| Crystal | Symmetry | Case | Method | Remark | Result |
|---|---|---|---|---|---|
| Pd8AgZn2 | - | (010) film, about 10 Å thick (on the ordered crystal's own axes), with Ni for the outermost Pd | HSE06 | - | mean density of states in a window of roughly ±0.2 eV centred on E_F 0.305 states/eV per atom; electron spin polarization in an energy window around E_F -7.78 %; largest local magnetic moment (spin contribution) 0.988 Bohr magnetons |
| triclinic I1 Ta1 Te4 | P-1 | isolated sheet, 2 layers | rVV10 | - | E_vac − E_VBM 5.20 eV |
| orthorhombic As3 B1 Ga1 In1 | Imm2 | Sn dopant on an In site, 1 in 5 | PBEsol | - | energy of substitution 0.68 eV |
| LiO2 | Pa-3 | (001) surface, 12.0 Å film | r2SCAN | - | workfunction 5.42 eV |
| ScPdIn2 | C2/m | - | HISS | - | mean density of states in a window of roughly ±0.4 eV centred on E_F 0.447 states/eV per atom |
| BaGd2CoO5 | Immm | Ni substituting for Co, 1 in 4 | PBEsol | - | energy of substitution 0.39 eV |
| PVS4 | C2/m | sheet, 2 layers | LDA | - | mean density of states in a window of roughly ±0.2 eV centred on E_F 0.456 states/eV per atom; largest local magnetic moment (spin contribution) 0.004 Bohr magnetons |
| YSnSe2O | Cmme | Lu substituting for Y, 1 in 6 | r2SCAN+D3(BJ) | - | mean density of states in a window of roughly ±0.4 eV centred on E_F 0.168 states/eV per atom |
| orthorhombic Sb1 Ti5 | Cmmm | (010)-oriented surface, 19.5 Å film | PET-MAD-S 1.6 (machine-learned potential) | - | surface energy γ 2.26 J/m² |
| hexagonal Ag1 Dy1 Pb1 | P6_3mc | - | PET-OMat-S (machine-learned potential) | - | enthalpy of formation -0.41 eV atom⁻¹ |
| NaCl-type gadolinium phosphide | - | (001)-oriented surface, 11.3 Å film | LDA | doubtful: it includes the strain energy of another functional's geometry | surface energy γ 0.95 J/m² |
| monoclinic B8 Cr1 Nb1 | C2/m | - | RPA@r2SCAN | - | enthalpy of formation -0.12 eV atom⁻¹ |